r²SCAN run on Ni2ScAs [P63/mmc] finished: net moment = 0.09 μB per atom
r²SCAN+rVV10 run on RbCo2TeO6 [Ama2] finished: net moment = 0.00 μB per atom
r²SCANh run on ZnLi2O2 [P42/nmc] finished: net moment = 0.00 μB per atom
HSEsol run on PbCs2Cl4 [I4/mmm] finished: net moment = 0.00 μB per atom
r²SCAN run on MnNa2O4 [Fd-3m] finished: net moment = 0.14 μB per atom
GGA-PBE run on Pd5Sn3 [Cmcm] finished: net moment = 0.00 μB per atom
r²SCAN+U run on Co2Sr4O7 [C2/m] finished: net moment = 0.00 μB per atom
r²SCAN run on Ga3Mo2Zr3B [P63/mcm] finished: net moment = 0.00 μB per atom
r²SCAN run on ZrCuRb3S4 [P21] finished: net moment = 0.00 μB per atom
r²SCAN+D3 run on tetragonal LaVO4 [I41/amd] finished: net moment = 0.00 μB per atom
GGA-PBE run on MoHfO5 [C2/c] finished: net moment = 0.00 μB per atom
GGA-PBEsol run on Cr2YLu5O12 [P1] finished: net moment = 0.00 μB per atom
r²SCAN run on RhCoSi2 [P21] finished: net moment = 0.00 μB per atom
GGA-PBE run on chalcopyrite ZnGeAs2 finished: net moment = 0.00 μB per atom
r²SCAN run on Co10Mn4TaGe5 [R-3m] finished: net moment = 1.15 μB per atom
r²SCAN run on Ti2W2N3 [R-3m] finished: net moment = 0.00 μB per atom